Calculated properties

Crystal; Symmetry; Functional; Result
Cu2V2O7; C2/m; r²SCAN+U; "mean Bader atomic volume of copper 11.0 Å3; mean Bader atomic volume of vanadium 7.4 Å3; mean Bader atomic volume of oxygen 15.3 Å3"
AmZr7O16; P1; r2SCAN; "mean Bader atomic volume of americium 14.9 Å3; mean Bader atomic volume of zirconium 10.1 Å3; mean Bader atomic volume of oxygen 12.8 Å3"